| Formula | Symmetry | System | Theory | Surface energy per unit area [J/m2] |
|---|---|---|---|---|
| TaNb4Se2S2 | C2/m | (20-1) surface, ending in NbS over Se | DFT-r2SCAN | 0.8 |
| KNOF2 | #62 | (001) facet, O-terminated, with N, 2 F, K and O beneath | DFT-r2SCAN | 0.2 |